Computed values

Formula, Case, Theory, Average distance between the defect B and its 3 neighbouring Si atoms in a supercell of 64 lattice sites sampled at a single k-point [angstrom], net μ_spin [μ_B]
diamond cubic Si, "Te_Si–B_Si complex, charge 0, Cs but nearly C3v symmetry", r²SCAN, 2.072, 1